Crystal; Symmetry; Case; Functional; Result; measured
beta1-Cu3Al; Fm-3m; -; r2SCAN; a-axis lattice constant 5.782 Å; a = 5.84 Å (β1, BiF3 type, listed for 300-600 C)
Ca4Ag2InGa; R-3m; -; r2SCAN; ΔH_f -0.40 eV/atom; -
SrMg2H6; P-31m; Au substituting for Mg, 1 in 6; HSE06; "theoretical width of the largest electronic gap close to E_F 1.227 eV; theoretical electronic gap between occupied and empty levels 0.949 eV; net μ_spin per cell 1 μ_B; max. atomic spin moment m_s 0.260 μ_B"; -
Zr2AuAg; P4/mmm; -; EAM (force field); "c44 44.10 GPa; Hill-averaged Poisson ratio 0.403; longitudinal acoustic velocity (polycrystalline average) 4.033 km/s; isotropic aggregate V_S 1.627 km/s; Debye temperature from elastic wave velocities 199.5 K"; -